| compound | symmetry | case | theory | E_surf [J m-2] |
|---|---|---|---|---|
| PtNi5(110) surface | P4/mmm | 7.3 Å thick film | MEAM (force field) | 1.88 |